With r2SCAN, we obtain for orthorhombic Cu$_3$Sr$_2$Ge (space group Fmmm, #69) a width of the energy range where the principal components of Re ε differ in sign of 0.24 eV and an average interband ε₂ between 800 and 2500 nm of 30.
With r2SCAN, we obtain for rhombohedral GaPtO$_2$ (space group R$\bar{3}$m, #166) a width of the energy range where the principal components of Re ε differ in sign of 1.30 eV and an average interband ε₂ between 800 and 2500 nm of 7.2.